First-principles data

formula  space group  case  experiment  functional  remark  specific surface energy [J/m²]
indium gallium phosphide InGaP2  No. 156  (11-20) face, thickness t = 6.1 Å  -  PBEsol  doubtful: it includes the strain energy of another functional's geometry  0.69
molybdenum diarsenide (MoAs2)  No. 139  (1 0 0) face, thickness t = 6.7 Å  -  PBEsol  -  0.88
(1 1 0) CNTi2 surface  No. 123  thickness t = 6.4 Å  -  PBE  doubtful: it includes the strain energy of another functional's geometry  1.35
LaBi2 intermetallic  No. 64  (1 1 0) face, thickness t = 4.6 Å  -  r2SCAN  doubtful: it includes the strain energy of another functional's geometry  0.39
thortveitite (scandium disilicate)  -  (1 1 0) face, thickness t = 5.1 Å  -  LDA  doubtful: it includes the strain energy of another functional's geometry  1.26
(1 1 0) fluorite-type cobalt disilicide surface  -  thickness t = 7.6 Å  -  PBEsol  doubtful: it includes the strain energy of another functional's geometry  2.00
yttrium tantalate (YTaO4)  No. 4  (1 0 0) face, thickness t = 10.2 Å  -  PBE  doubtful: it includes the strain energy of another functional's geometry  1.04
Ti2NiSn intermetallic  No. 40  (1 0 0) face, thickness t = 4.6 Å  -  r2SCAN  -  1.36
CuGaSeTe  Cc  (010) surface, 4.1 Å film  -  PET-OMAD-S (machine-learned potential)  -  0.33
(1 1 0) beta-tin silicon surface  -  thickness t = 6.8 Å  Si (Fd-3m): surface energy = 1.81 J/m² (single crystal, (110) face, double cantilever beam)  PET-OMat-S (machine-learned potential)  -  1.08
(11-20) wurtzite cadmium selenide surface  -  thickness t = 6.4 Å  -  MACE-MPA-0 (machine-learned potential)  -  0.27
AuAg3 intermetallic  No. 194  (0001) face, thickness t = 9.4 Å  -  PBEsol  -  0.95